At the GGA-PBEsol level, a freestanding sheet of Mo$_3$S$_4$Se$_2$ shows an effective mass of electrons of 0.50 m0.

According to r²SCAN, monoclinic ordered Li$_2$HgSi$_{0.5}$Ge$_{0.5}$O$_4$ (Pm, no. 6) has an effective mass of electrons of 0.36 m0.

At the GGA-PBE level, orthorhombic TaScO$_4$ (Cmmm, no. 65) (remark: doubtful) shows an effective mass of electrons of 0.88 m0.

At the WC level, monoclinic Al$_2$InAsSb$_2$ (Cm, no. 8) shows an effective mass of electrons of 0.06 m0.

According to r²SCAN+rVV10, tetragonal Hf$_2$Sc$_2$O$_5$Se$_2$ (I4/mmm, no. 139) (under 4 GPa) has an effective mass of electrons of 0.59 m0.

According to r²SCAN, monoclinic VTaO$_5$ (P2$_1$/m, no. 11) (-1.5% (010) biaxial strain) (remark: doubtful) has an effective mass of electrons of 3.69 m0.

At the PBE+D3(BJ) level, Ga4Al4P7As (P3m1) (+1% uniaxial strain along [0001], other dimensions held) shows an effective mass of electrons of 0.31 m0.

At the GGA-PBEsol level, zinc-blende Si$_{0.5}$Sn$_{0.5}$ shows an effective mass of electrons of 0.13 m0.

At the GGA-PBEsol level, In5ScN6 (P31m) shows an effective mass of electrons of 0.13 m0.

According to GGA-PBE, orthorhombic Zr$_2$PbBaO$_6$ (Pmm2, no. 25) has an effective mass of electrons of 0.70 m0.

According to GGA-PBE, monoclinic GeSi$_2$N$_4$ (Pm, no. 6) (-2% strain applied along the [001] axis) has an effective mass of electrons of 0.40 m0.

At the optB88-vdW level, a freestanding sheet of ordered AlSe$_{0.5}$S$_{0.5}$ shows an effective mass of electrons of 0.55 m0.